Sr2ZrSnO6 (I4/m, tetragonal)
functional: GGA-PBE
formation enthalpy: -2.77 eV/atom

TiZrO4 (Pc, monoclinic)
functional: r²SCAN
remark: doubtful
electron effective mass m*: 1.91 m_e

indium monochloride (I4/mmm, tetragonal)
functional: LDA (VWN)
computed lowest direct bandgap: 1.531 eV

MoPAs (Cm)
functional: r²SCAN
formation enthalpy: -0.37 eV/atom

Mn2IrSi2 (Pnnm, orthorhombic)
functional: GGA-PBE
V/N: 13.6 A^3/atom

CsLi3S2 (P-3m1)
functional: GGA-PBE
harmonic average of the effective mass of holes over crystal directions: 2.716 m_e

monoclinic InGaO3, -0.5% uniaxial strain along [010]
functional: GGA-PBEsol
maximum first-shell Ga–neighbour separation r_max: 1.873 Å
average transverse strain: 0.159 %

Ge5Si3 (P3m1, trigonal), +2.4% biaxial strain in the (0001) plane
functional: GGA-PBEsol
V/N: 22.6 A^3/atom